Task: estimate the r2SCAN+rVV10 result for PbCl2-type barium iodide.
Answer: volumetric mass density 5.19 g/cm^3, E$_{hull}$ (compound itself excluded from the hull) -304 meV atom⁻¹ and E$_{coh}$ 3.81 eV/atom
Experiment gives BaI2 (Pnma) a density of 5.15 g/cm³ (C23) and a cohesive energy of 3.55 eV per atom (heats of formation).

Task: estimate the DFT-r2SCAN result for Sc$_2$H$_2$O [P$\bar{3}$m1].
Answer: volumetric mass density 3.75 g/cm^3, E$_{hull}$ (compound itself excluded from the hull) -12 meV atom⁻¹, E$_{coh}$ 4.86 eV/atom and electronic DOS g(E$_F$) 0.17 per eV per atom